Simulation summary

(010)-oriented CaMgC2N4 surface [C2/m], 3.4 Å film by PBEsol -> electron affinity (EA) 1.86 eV